First-principles data

PBEsol predicts that trigonal tin niobium molybdenum sulfide SnNb2MoS8 (P3m1) (remark: doubtful: a missing or small moment may come from starting with too little spin, or none) has a density of states within about 0.4 eV of the Fermi level of 0.430 states/eV per atom and a largest spin moment on one atom of 0.000 μB.

r2SCAN predicts that orthorhombic gold antimonide AuSb (Pnma) has a density of states within about 0.4 eV of the Fermi level of 0.344 states/eV per atom.

LDA gives substitutional oxygen on the nitrogen site in tetragonal strontium rhodium platinum nitride Sr2RhPtN (P4/mmm) (doped with 16.7% oxygen) a density of states within about 0.4 eV of the Fermi level of 0.373 states/eV per atom.

HSE06 gives substitutional zirconium on the lanthanum site in triclinic lanthanum gold arsenide LaAu3As2 (P-1) (sublattice concentration 1/4) a density of states within about 0.4 eV of the Fermi level of 0.197 states/eV per atom.

HSE06 predicts that substitutional tin on the aluminum site in monoclinic indium aluminum arsenide In5AlAs6 (C2) (sublattice concentration 1/4) (remark: doubtful) has a substitution energy of 1.5 eV.

optB86b-vdW gives monoclinic Zr4AsS5 (C2/m) a density of states within about 0.4 eV of the Fermi level of 0.439 states/eV per atom.

rev-vdW-DF2 gives cubic Ir-Zn compound Ir7Zn (Fm-3m) (remark: doubtful) a density of states within about 0.4 eV of the Fermi level of 0.818 states/eV per atom.

PBEsol predicts that neutral antisite calcium on the indium sublattice (6-fold site) in monoclinic Ca-Pd-In compound CaPd6In6 (C2/m) (vs. pure elements, 26 atoms/cell) has a formation energy of 0.2 eV.

LDA predicts that the (10-10) surface of SrMgAu2Ga2 (P-3m1) (7.7 Å film) (remark: doubtful) has a density of states within about 0.2 eV of the Fermi level of 0.562 states/eV per atom.

r2SCAN gives substitutional silicon on the boron site in rhombohedral KBO2 (R-3c) (sublattice concentration 1/12) a substitution energy of 2.9 eV.

r²SCAN+D3(BJ) gives neutral antisite zinc on the cadmium sublattice in monoclinic cadmium tin zinc oxide CdSnZnO3 (P21/m) (vs. pure elements, 24 atoms/cell) a formation energy of 0.1 eV.

SCAN gives substitutional palladium on the copper site in trigonal Au-Cu-In-Sn compound AuCu2InSn4 (P-3m1) (sublattice concentration 1/8) a density of states within about 0.4 eV of the Fermi level of 0.405 states/eV per atom.

MACE-MPA-0 (machine-learned potential) gives La3YSi4 (Amm2) a shear modulus (Hill average) of 43.71 GPa, a Young's modulus (Hill average) of 106.9 GPa, a highest zone-centre vibration of the computed cell of 301.7 cm⁻¹, an energy of mixing from LaSi and YSi in the Cmcm structure of 18.00 meV/atom, a Poisson's ratio (Hill average) of 0.223 and a longitudinal speed of sound in a polycrystal of 4.860 km/s.

LDA predicts that tetragonal Sr2Cu2CoO2S2(100) surface (I4/mmm) (slab thickness = 7.6 Å) has a magnetic moment of 0.3 μB per atom.

r²SCAN+SOC gives substitutional bismuth on the arsenic site (site 1 of 2) in hexagonal Sc4As3Te (P63/mmc) (doped with 4.17% bismuth) a density of states within about 0.4 eV of the Fermi level of 0.308 states/eV per atom.

r²SCAN+SOC gives orthorhombic Mo2BC(100) surface (Cmcm) (slab thickness = 7.7 Å) a work function of 4.3 eV.

r2SCAN gives Ba2Sr4Bi3O2 (I4/mmm) a volume of 33 Å³ per atom.

PBEsol predicts that a slab model of the (10-11) surface of Mg-Ag-Ga compound MgAg3Ga3 (~13 Å thick, indexed on the ordered crystal's axes) has a work function of 4.4 eV.

LDA predicts that orthorhombic Ba-Mg-Au-Ga compound BaMgAuGa2 (Imm2) (remark: doubtful: it includes the strain energy of another functional's geometry) has a formation energy of -0.5 eV per atom.

r2SCAN predicts that substitutional lead on the magnesium site in hexagonal magnesium titanium indium carbide MgTi4InC2 (P-6m2) (sublattice concentration 1/4) has a substitution energy of -1.4 eV.

r2SCAN gives substitutional boron on the indium site in zinc-blende InAs (doped with 6.25% boron) a lattice constant a of 6.022 Å, a mean distance from the doped site to its 4 nearest neighbours of 2.169 Å and a change in volume per atom of -4.191 %.

SOGGA gives the neutral vanadium self-interstitial in rhombohedral KVS2O8 (R-3) (calculated in a cell of 36 atoms) a net spin moment of the cell of 11 μB and a largest spin moment on one atom of 2.511 μB.

vdW-DF-cx gives substitutional silver on the tin site in 4H-SnS2 (sublattice concentration 1/8) a computed gap between filled and empty levels of 0.000 eV.

LDA predicts that neutral antisite indium on the titanium sublattice in rhombohedral titanium indium nitride Ti2In2N (R-3m) (calculated in a cell of 35 atoms) has a density of states within about 0.4 eV of the Fermi level of 0.471 states/eV per atom.

HSE06 predicts that orthorhombic Zr-Ta-Ga compound ZrTa3Ga2(110) surface (Fmm2) (slab thickness = 4.5 Å) has a computed band gap of 0.0 eV.

r2SCAN gives substitutional hafnium on the tantalum site in trigonal Ti-Ta-W compound TiTaW (P3m1) (sublattice concentration 1/9) a density of states within about 0.4 eV of the Fermi level of 1.069 states/eV per atom.

r2SCAN gives Cd substituting for Cu in Cu2GeS3 (Imm2) (1 in 10) a lattice constant a of 3.875 Å, a lattice constant b of 11.16 Å, a lattice constant c of 5.244 Å, a mean distance from the doped site to its 4 nearest neighbours of 2.520 Å and a change in volume per atom of 3.208 %.

LDA predicts that orthorhombic Hf4CN(010) surface (Cmmm) (slab thickness = 11.3 Å) has a work function of 3.0 eV.

PBEsol+SOC gives As substituting for Al in NiAl2O4 (Fd-3m) (6.25% As) a density of states within about 0.4 eV of the Fermi level of 0.550 states/eV per atom, a net spin moment of the cell of 11.91 μB, a largest spin moment on one atom of 1.533 μB and a largest orbital moment on one atom, in size of 0.200 μB.

r2SCAN gives As substituting for Ge (next to 1 Ge, 1 Si and 2 Sn) in Sn3Ge3Si4 (Cm) (1 in 9) a lattice constant a of 13.69 Å, a lattice constant b of 4.149 Å, a lattice constant c of 10.10 Å, a mean distance from the doped site to its 4 nearest neighbours of 2.575 Å and a change in volume per atom of 0.254 %.

MACE-MPA-0 (machine-learned potential) predicts that rhombohedral Ti4V3C3N4 (R3m) has a shear modulus (Hill average) of 177.1 GPa, a Young's modulus (Hill average) of 439.9 GPa, an elastic constant C11 of 521.3 GPa, an elastic constant C12 of 169.0 GPa, an elastic constant C13 of 183.2 GPa and an elastic constant C33 of 447.3 GPa.

HSE06 gives a neutral Y-on-Bi antisite in YBiO2F2 (P-4m2) (24-atom cell) a computed widest gap near the Fermi level of 4.067 eV and a computed gap between filled and empty levels of 4.067 eV.